First-principles data

## ordered CdInAl₀.₅Ga₀.₅O₄ (space group C2/m, No. 12)
DFT (PBE) results
ΔH_mix relative to CdInGaO₄ (Imma) and CdInAlO₄ (Imma): 1.469 meV atom⁻¹